monoclinic Cd3HgMg2S6 (space group Cm), neutral V_{S} (next to 3 Cd and 1 Mg), 36-atom supercell, referenced to the pure elements | PBEsol | defect formation enthalpy ΔHf: 2.75 eV
(100)-oriented orthorhombic AlCaGaZn2 surface (space group Imm2), 12.2 Å thick | r2SCAN | nearest-neighbor distance averaged over all atoms: 2.644 Å | extent of the slab's atomic coordinates along the surface normal: 10.59 Å | shortest interatomic distance: 2.469 Å